Calculated properties

AgS2 (Cc) by r2SCAN shifted to the HSE06 gap -> refractive index at long wavelengths 2.56, electronic permittivity 6.57, refractive index at 589 nm 2.79, birefringence at long wavelengths 0.293, birefringence at 589 nm 0.401, onset of direct absorption at 1 per μm 2.76 eV
HoLiP₄O₁₂ (C2/c, #15) by r2SCAN shifted to the HSE06 gap -> refractive index at long wavelengths 1.61, electronic permittivity 2.58, refractive index at 589 nm 1.62, birefringence at long wavelengths 0.028, birefringence at 589 nm 0.028, Abbe number 82
TiAg₂O₃ (C2/c, #15) by r2SCAN shifted to the HSE06 gap -> refractive index at long wavelengths 2.38, electronic permittivity 5.65, refractive index at 589 nm 2.51, birefringence at long wavelengths 0.064, birefringence at 589 nm 0.095, onset of direct absorption at 1 per μm 3.10 eV
C₁₅H₁₂AgN₃O₃S (P1̄, #2) by r2SCAN+rVV10 shifted to the HSE06 gap -> refractive index at long wavelengths 1.88, electronic permittivity 3.53, refractive index at 589 nm 1.95, birefringence at long wavelengths 0.310, birefringence at 589 nm 0.372, Abbe number 17
Ba₃SiBr₂ (C2/m, #12) by r2SCAN+rVV10 shifted to the HSE06 gap -> refractive index at long wavelengths 3.05, electronic permittivity 9.32, refractive index at 589 nm 2.41, birefringence at long wavelengths 0.217, birefringence at 589 nm 0.729, onset of direct absorption at 1 per μm 0.66 eV
BiSiTe3 (R-3) by r2SCAN shifted to the HSE06 gap + SOC -> refractive index at long wavelengths 4.11, electronic permittivity 16.9, refractive index at 589 nm 4.05, birefringence at long wavelengths 0.517, birefringence at 589 nm 0.835, onset of direct absorption at 1 per μm 0.67 eV
SnMg₃Te₄ (P2/c, #13) by r2SCAN+rVV10 shifted to the HSE06 gap -> refractive index at long wavelengths 3.41, electronic permittivity 11.7, refractive index at 589 nm 4.91, birefringence at long wavelengths 0.015, birefringence at 589 nm 0.829, onset of direct absorption at 1 per μm 1.55 eV
orthorhombic Mo₃Gd₂O₁₂ by r2SCAN shifted to the HSE06 gap -> refractive index at long wavelengths 1.92, electronic permittivity 3.70, refractive index at 589 nm 1.97, birefringence at long wavelengths 0.034, birefringence at 589 nm 0.038, Abbe number 29; vs experiment: refractive index 1.8142 (orthorhombic, single crystal, at 1064.2 nm, least principal value)
CaZrWO6 (P-31c) by r2SCAN shifted to the HSE06 gap -> refractive index at long wavelengths 2.05, electronic permittivity 4.18, refractive index at 589 nm 2.10, birefringence at long wavelengths 0.144, birefringence at 589 nm 0.157, Abbe number 27
NpCdTl₂Cl₈ (P2/m, #10) by r2SCAN+rVV10 shifted to the HSE06 gap -> refractive index at long wavelengths 1.89, electronic permittivity 3.56, refractive index at 589 nm 1.95, birefringence at long wavelengths 0.118, birefringence at 589 nm 0.148, onset of direct absorption at 1 per μm 2.78 eV
IrTlCs₂I₆ (Fm3̄m, #225) by r2SCAN+rVV10 shifted to the HSE06 gap -> refractive index at long wavelengths 2.43, electronic permittivity 5.91, refractive index at 589 nm 2.92, onset of direct absorption at 1 per μm 2.30 eV, calculated onset above band gap 0.05 eV, onset of direct absorption at 10 per μm 2.55 eV
Ag₂GeTeO₆ (R3, #146) by r2SCAN shifted to the HSE06 gap -> refractive index at long wavelengths 2.01, electronic permittivity 4.04, refractive index at 589 nm 2.09, birefringence at long wavelengths 0.016, birefringence at 589 nm 0.009, onset of direct absorption at 1 per μm 2.75 eV
Tl2CdSnSe4 (I-42m) by r2SCAN+rVV10 shifted to the HSE06 gap -> refractive index at long wavelengths 2.95, electronic permittivity 8.70, refractive index at 589 nm 3.52, birefringence at long wavelengths 0.110, birefringence at 589 nm 0.091, onset of direct absorption at 1 per μm 2.12 eV
Cd₂SrRb₃Cl₉ (P3̄m1, #164) by r2SCAN+rVV10 shifted to the HSE06 gap -> refractive index at long wavelengths 1.68, electronic permittivity 2.82, refractive index at 589 nm 1.71, birefringence at long wavelengths 0.002, birefringence at 589 nm 0.001, Abbe number 39
SrPbBr2F2 (P4mm) by r2SCAN shifted to the HSE06 gap -> refractive index at long wavelengths 1.98, electronic permittivity 3.93, refractive index at 589 nm 2.04, birefringence at long wavelengths 0.086, birefringence at 589 nm 0.097, Abbe number 25
BiGd₃Pb₄O₁₄ (R3̄m, #166) by r2SCAN shifted to the HSE06 gap -> refractive index at long wavelengths 2.25, electronic permittivity 5.07, refractive index at 589 nm 2.36, birefringence at long wavelengths 0.002, birefringence at 589 nm 0.002, onset of direct absorption at 1 per μm 3.27 eV
Na₂Se·5H₂O (Cmcm, #63) by r2SCAN+rVV10 shifted to the HSE06 gap -> refractive index at long wavelengths 1.66, electronic permittivity 2.75, refractive index at 589 nm 1.69, birefringence at long wavelengths 0.055, birefringence at 589 nm 0.063, Abbe number 26
C₅H₁₃NO (P2₁2₁2₁, #19) by r2SCAN+rVV10 shifted to the HSE06 gap -> refractive index at long wavelengths 1.57, electronic permittivity 2.46, refractive index at 589 nm 1.58, birefringence at long wavelengths 0.015, birefringence at 589 nm 0.018, Abbe number 69
Na2ReF6 (P42/mnm) by r2SCAN shifted to the HSE06 gap -> refractive index at long wavelengths 1.47, electronic permittivity 2.15, refractive index at 589 nm 1.48, birefringence at long wavelengths 0.022, birefringence at 589 nm 0.023, Abbe number 69
Mo₂Y₂O₇ (I4₁/a, #88) by r2SCAN+U shifted to the HSE06 gap -> refractive index at long wavelengths 2.37, electronic permittivity 5.62, refractive index at 589 nm 2.26, birefringence at long wavelengths 0.008, birefringence at 589 nm 0.032, onset of direct absorption at 1 per μm 1.45 eV
Ga₂Te₂S (Cc, #9) by r2SCAN+rVV10 shifted to the HSE06 gap -> refractive index at long wavelengths 2.81, electronic permittivity 7.91, refractive index at 589 nm 3.27, birefringence at long wavelengths 0.194, birefringence at 589 nm 0.439, onset of direct absorption at 1 per μm 1.88 eV
C4H6F4O2 (P21/c) by r2SCAN+rVV10 shifted to the HSE06 gap -> refractive index at long wavelengths 1.49, electronic permittivity 2.23, refractive index at 589 nm 1.50, birefringence at long wavelengths 0.020, birefringence at 589 nm 0.020, Abbe number 100
HfMnCl₆ (R3̄, #148) by r2SCAN+U+rVV10 shifted to the HSE06 gap -> refractive index at long wavelengths 1.94, electronic permittivity 3.78, refractive index at 589 nm 2.00, birefringence at long wavelengths 0.013, birefringence at 589 nm 0.017, Abbe number 26
Mg₆SeS₅ (C2/m, #12) by r2SCAN shifted to the HSE06 gap -> refractive index at long wavelengths 2.26, electronic permittivity 5.12, refractive index at 589 nm 2.34, birefringence at long wavelengths 0.000, birefringence at 589 nm 0.000, Abbe number 24